First-principles data

* a-InGaZnO₄, O atom (neighbours Ga at 1.87 Å (which has 4 O), Zn at 1.89 Å (4 O), Zn at 1.96 Å (4 O); 2.54 Å from the defect) at an O vacancy (charge 0; the missing O was bonded to 1 In and 3 Zn; nearest metals In at 1.6 Å, Zn at 1.8 Å, Zn at 2.2 Å, Zn at 2.6 Å and In at 3.2 Å), broadening = 1 eV, energy calibrated to expt. ZnO peak: r2SCAN with half a core hole (remark: not checked against measurements; a learned potential made the glass) O K-edge absorption cross section at the 1st of 4 peaks 1.11 Mb, O K-edge XAS peak cross-section (peak 2 of 4) 0.73 Mb, O K-edge NEXAFS cross section at the 3rd of 4 maxima 0.68 Mb, O K-edge absorption cross section at the 4th of 4 peaks 0.58 Mb